Calculated properties

Sb2S2Se (I41md) / HSE06 hybrid DFT (remark: doubtful: it includes the strain energy of another functional's geometry) / energy of formation -0.08 eV/atom
tetragonal Cs₂IrCl₄IBr (I4mm, tetragonal) / MACE-MPA-0 (machine-learned potential) / energy of formation -1.25 eV/atom
orthorhombic TiPtSi₂ (Pmmm, orthorhombic) / r2SCAN meta-GGA / energy of formation -0.55 eV/atom
tetragonal Pb₃Hf₂S₇ (I4/mmm, tetragonal) / GGA-PBEsol / energy of formation -0.89 eV/atom
rhombohedral Hf₄IrNi₃ (R3̄m, rhombohedral) / GGA-PBEsol / energy of formation -0.55 eV/atom
Nb3Cr2Mo4 (P-3m1) / SCAN (remark: doubtful: it includes the strain energy of another functional's geometry) / energy of formation 0.04 eV/atom
Al8Ge (I4/mmm) / HSE06 hybrid DFT / energy of formation 0.06 eV/atom
In5AlN3As3 (P3m1) / PET-OMAD-S (machine-learned potential) / energy of formation -0.01 eV/atom